First-principles data

Compound & Symmetry & System & Functional & Lattice thermal conductivity [W/mK] & Monoisotopic lattice thermal conductivity [W/mK] & Lattice thermal conductivity including grain-boundary scattering (100 nm grains) [W/mK] & Thermal diffusivity of the lattice [mm²/s] & CV per unit volume [MJ/(m³ K)] & Anharmonic linewidth/frequency (heat-capacity-weighted, %) \\
\hline
Mn1 O3 Sr1 & C222₁ & 600 K & r2SCAN+U & 2.1 & 2.1 & 2.0 & 0.63 & 3.30 & 6.0 \\